r²SCAN gives an In atom (bonded to 5 O at 2.10 to 2.17 Å) in a-In–Ga–Zn–O with cation ratio In:Ga:Zn = 1:1:2 (defect-free, quenched sample 8) (remark: such values missed their lab check, which had only other elements; a learned potential made the glass) a ¹¹⁵In quadrupolar coupling constant C_Q of 154 MHz and an asymmetry parameter of the nuclear quadrupole interaction of 0.88.
HSE06 on r2SCAN geometries predicts that an In atom (bonded to 5 O; to 6 O without the defect; 2.35 Å from the defect) at an O vacancy holding one H (charge -1; as H on metal; the missing O was bonded to 2 In and 1 Ga; nearest metals Ga at 1.9 Å, In at 2.1 Å, In at 2.3 Å, In at 3.2 Å and Ga at 3.3 Å) in amorphous In-Ga-O with In:Ga = 2:1 (remark: such values missed their lab check, which had only other elements; a learned potential made the glass; metals trap two of the electrons, and in HSE06 such forms are almost never as stable as charge +1) has a ¹¹⁵In quadrupolar coupling constant C_Q of 198 MHz.